First-principles data

Q: What does r2SCAN give for a Be-for-C substitution in zincblende SiC (remark: the spin is unsure)?
A: The unpaired-spin count for q = +4 is 0.0, the unpaired-spin count for q = +3 is 1, the unpaired-spin count for q = -1 is 1, the on-site magnetic moment of Be in the +3 charge state, integrated over the PAW sphere is 0.04 Bohr magnetons and the on-site magnetic moment of Be in the -1 charge state, integrated over the PAW sphere is 0.22 Bohr magnetons.

Q: What does LAK on r²SCAN geometries give for a Ga atom (bonded to 6 O; to 5 O without the defect; 1.68 Å from the defect) at an O vacancy (charge +2; the missing O was bonded to 3 Ga; nearest metals Ga at 1.7 Å, Ga at 2.0 Å, Ga at 2.0 Å, Ga at 3.0 Å and Ga at 3.5 Å) in amorphous Ga2O3 (remark: such values missed their lab check; a learned potential made the glass; includes a lasting rearrangement of the glass)?
A: The NQCC C_Q for Ga-71 is -26.1 MHz.

Task: estimate the rev-vdW-DF2 result for atomic aluminum adsorbed as a layer on Ir(111) (cell cross-section 1.03 nm^2) (remark: not checked against measurements).
Answer: average formation energy per adsorbed species at 1.0 per square nanometre, referred to solid aluminum -1.25 eV, average formation energy per adsorbed species at 3.9 per square nanometre, referred to solid aluminum -1.27 eV, average formation energy per adsorbed species at 5.8 per square nanometre, referred to solid aluminum -1.31 eV, average formation energy per adsorbed species at 7.8 per square nanometre, referred to solid aluminum -1.29 eV, average formation energy per adsorbed species at 9.7 per square nanometre, referred to solid aluminum -1.28 eV and average formation energy per adsorbed species at 11.6 per square nanometre, referred to solid aluminum -1.24 eV

Q: What does r²SCAN on r²SCAN+rVV10 geometries give for an N atom (bonded to 3 C and Al) of intact adsorbed AlH3(NMe3) on clean NiAl(110) surface (adsorbed at a surface density of 1.08 × 10¹⁴ per cm²) (remark: the hole is probably overscreened in this small cell)?
A: The final-state Bader charge of N, including the core-hole charge is -1.20 e and the ΔN_Bader of the adsorbate (core-hole state minus ground state, overestimates charge transfer) is 0.46.

Task: estimate the r2SCAN result for a C-for-Si substitution complexed with interstitial H in β-Si3N4 (q = -1) (remark: such values missed their lab check).
Answer: nitrogen 1s initial-state chemical shift in binding energy, referenced to the perfect lattice and averaged over the 2 atoms in the lower-valued of 2 distinct sets lying 1.5 Å from the centre of the defect 0.00 eV, initial-state N 1s core-level binding energy shift relative to the pristine crystal for an atom 1.5 Å from the defect center (higher value of 2 inequivalent site types at that distance) 0.13 eV, Si 2p binding-energy shift from the defect-free crystal in the initial-state approximation (average of 2 atoms 2.7 Å from the defect center) -0.46 eV, initial-state N 1s core-level shift ΔE_B with respect to the perfect crystal for the atom at 2.7 Å from the defect centre -0.52 eV, Si 2p binding-energy shift from the defect-free crystal in the initial-state approximation (average of 2 atoms 2.8 Å from the defect center) -0.41 eV and initial-state N 1s core-level shift ΔE_B with respect to the perfect crystal for the atom at 2.9 Å from the defect centre -2.98 eV

Q: What does CCSD(T)//ωB97X-D3(BJ) give for the gas-phase dissociative electron attachment e⁻ + MgH(iPr) → MgH + iPr⁻ (remark: not checked against measurements)?
A: The 0 K thermochemical threshold energy is 2.45 eV.

Q: What does HSE06 give for a Rh-for-Sn substitution in rutile SnO2 (P42/mnm)?
A: The 300 K emission peak width (FWHM) for capture of a CBM electron by the +1 charge state is 0.55 eV.

In the lab, WSi2 (I4/mmm) shows a work function of 4.7 eV (300 K).
Q: What does optB88-vdW//rev-vdW-DF2 give for the WSi2(001) surface (I4/mmm) (outer planes as cut: Si/Si/W/Si at depths of 0.0/1.3/2.6/3.9 Å, axes: 3.2 × 3.2 × 7.9 Å) (remark: not checked against measurements)?
A: The vacuum work function is 5.31 eV.

Q: What does optB88-vdW//r²SCAN+rVV10 give for the reaction [C2H5O]* + HfCl4 → Cl* + [C2H5O]HfCl3 at a full inhibitor layer of ethanol (bound by EtOH + OH* → C2H5O* + H2O; 5.9 per nm²), less one molecule per cell, on OH-terminated amorphous HfO2 (6.7 OH nm⁻²) (simulation cell cross-section 1.19 nm²) (remark: not checked against measurements; in the adsorbed product the ligand only bridges to the surface; one patch of a glass that a learned potential made)?
A: The adsorbed-product state energy with respect to the isolated reactants is -1.52 eV.

Task: estimate the ωB97M-V/SMD//B3LYP-D4 with 12 explicit outer waters result for the aqueous half-reaction [Ru(OH)(H2O)5]²⁺ + H⁺ + e⁻ ⇌ [Ru(H2O)6]²⁺ (remark: the method's mean absolute error on like measurements is 0.19 V; a structure keeps a stray imaginary mode).
Answer: standard electrode potential relative to the standard hydrogen electrode (SHE) 0.29 V

Q: What does RPBE//rev-vdW-DF2 give for the NH2NH adsorbate on Mo(110) (remark: the same calculation in rev-vdW-DF2 missed its lab check)?
A: The formation energy relative to NH3(g) and H2(g) is 0.56 eV.

Q: What does r2SCAN give for a Ga atom (bonded to 5 O; 3.07 Å from the defect) at interstitial H (charge +1; as a hydroxyl; nearest metals Ga at 2.5 Å, Ga at 2.5 Å, Zn at 2.6 Å, Zn at 2.9 Å and Ga at 3.1 Å) in amorphous ternary oxide containing gallium and zinc in a mole ratio of 5 to 1 (remark: not checked against measurements; a learned potential made the glass; without the cell's charged background, about 0.2 eV higher per unit of positive charge; with the core hole its sign may differ)?
A: The initial-state chemical shift of the Ga 1s binding energy from its mean in the defect-free film is 0.37 eV and the change in the atom's initial-state Ga 1s binding energy on introducing the defect is 0.07 eV.

Q: What does DD-r²SCAN give for the P self-interstitial in zincblende InP (F-43m) (lowest-energy structure taken separately for each charge)?
A: The ε(0/+) − E_v is 0.97 eV, the pressure dependence of the (+1/0) level above E_V, d(E_T − E_V)/dP is 5 meV/GPa and the pressure coefficient of the depth of the (+1/0) charge transition level below the conduction band edge is 83 meV/GPa.

Q: What does ωB97X-D3(BJ) give for gaseous GeMe2(CF3)⁻ (singlet, anion of: dimethyl(trifluoromethyl)germanium)?
A: The shortest centre–ligand Ge–C bond distance is 2.029 Å, the longest centre–ligand distance r_max(Ge–C) is 2.086 Å, the smallest C–Ge–C valence angle is 93 ° and the largest ∠C–Ge–C is 97 °.

Q: What does r²SCAN-D4/SMD//B3LYP-D4 with no outer waters give for the solution-phase equilibrium C4H4NO2⁻ + [Co(H2O)6]²⁺ ⇌ [Co(C4H4NO2)(H2O)5]⁺ + H2O (solvent: water) (ligand, in any protonation state: succinimidate) (remark: the same calculation in ωB97M-V/SMD missed its lab check; the method's mean absolute error on like measurements is 8.8 log units)?
A: The log K for binding at 25 °C is 11.0.

Q: What does transition-state theory on r²SCAN+rVV10 give for one Kr atom in a-SiO2 (bottleneck of one cell, ring = 7 Si + 7 O, d(bottleneck center–nearest atom) = 2.19 Å in the unperturbed host, guest–host d_min = 2.63 Å for Kr···O) (remark: not checked against measurements; a learned potential made the glass; uncertain by an order of magnitude or more)?
A: The log₁₀ gas permeability in mol·m/(m²·s·Pa), that cell, dilute limit, 200 °C is -32.8, the log₁₀ gas permeability in mol·m/(m²·s·Pa), that cell, dilute limit, 400 °C is -27.3 and the log₁₀ gas permeability in mol·m/(m²·s·Pa), that cell, dilute limit, 900 °C is -21.8.